First-principles data

Calculations on 2H-SiC (space group P63mc) (started as wurtzite) with Tersoff (force field) yield an energy relative to the R3m structure of 0.00 meV/atom.